Calculated properties

Calculations on the Sr-Cu-Al compound Sr2CuAl (Amm2, no. 38) with r2SCAN yield a ⟨q_Bader⟩(Sr) of 1.24 e, a ⟨q_Bader⟩(Cu) of -1.88 e and a ⟨q_Bader⟩(Al) of -0.59 e.
With r2SCAN, we obtain for RbRa4O5 (C2/m) a ⟨q_Bader⟩(Rb) of 0.80 e, a ⟨q_Bader⟩(Ra) of 1.54 e and a ⟨q_Bader⟩(O) of -1.39 e.
With r2SCAN, we obtain for the Mg-Ti-Pt compound Mg3TiPt12 (P4/mmm, no. 123) a ⟨q_Bader⟩(Mg) of 1.66 e, a ⟨q_Bader⟩(Ti) of 1.70 e and a ⟨q_Bader⟩(Pt) of -0.56 e.
With r2SCAN, we obtain for the Ti-Ta-Fe compound Ti5TaFe6 (Cmmm, no. 65) a ⟨q_Bader⟩(Ti) of 1.29 e, a ⟨q_Bader⟩(Ta) of 0.75 e and a ⟨q_Bader⟩(Fe) of -1.20 e.
With r2SCAN, we obtain for the Sr-Au compound SrAu4 (I4/mmm, no. 139) a ⟨q_Bader⟩(Sr) of 1.48 e and a ⟨q_Bader⟩(Au) of -0.37 e.
Calculations on the cesium silver calcium fluoride Cs4Ag3CaF12 (Im-3m, no. 229) with r2SCAN yield a ⟨q_Bader⟩(Cs) of 0.92 e, a ⟨q_Bader⟩(Ag) of 1.23 e, a ⟨q_Bader⟩(Ca) of 1.66 e and a ⟨q_Bader⟩(F) of -0.75 e.
Calculations on Ca3Be2TiSi2As6O20 (P-3c1, no. 165) with r2SCAN yield a ⟨q_Bader⟩(Ca) of 1.66 e, a ⟨q_Bader⟩(Be) of 1.76 e, a ⟨q_Bader⟩(Ti) of 2.37 e, a ⟨q_Bader⟩(Si) of 3.33 e, a ⟨q_Bader⟩(As) of 1.80 e and a ⟨q_Bader⟩(O) of -1.42 e.
Calculations on Tl3Bi2AsTe6 (C2/m, no. 12) with r²SCAN+rVV10 yield a ⟨q_Bader⟩(Tl) of 0.43 e, a ⟨q_Bader⟩(Bi) of 0.81 e, a ⟨q_Bader⟩(As) of 0.29 e and a ⟨q_Bader⟩(Te) of -0.53 e.
With r²SCAN+U, we obtain for BaMn2TiSi2O10 (P2_1/m, no. 11) a ⟨q_Bader⟩(Ba) of 1.69 e, a ⟨q_Bader⟩(Mn) of 1.82 e, a ⟨q_Bader⟩(Ti) of 2.35 e, a ⟨q_Bader⟩(Si) of 3.33 e and a ⟨q_Bader⟩(O) of -1.43 e.
With r2SCAN, we obtain for the scandium bismuth selenide Sc2BiSe (R-3m, no. 166) a ⟨q_Bader⟩(Sc) of 1.56 e, a ⟨q_Bader⟩(Bi) of -1.53 e and a ⟨q_Bader⟩(Se) of -1.58 e.
Calculations on the Fe-Al compound Fe5Al (C2/m, no. 12) with r2SCAN yield a ⟨q_Bader⟩(Fe) of -0.27 e and a ⟨q_Bader⟩(Al) of 1.37 e.
Calculations on the La-Co compound La2Co (Pnma, no. 62) with r2SCAN yield a ⟨q_Bader⟩(La) of 0.85 e and a ⟨q_Bader⟩(Co) of -1.69 e.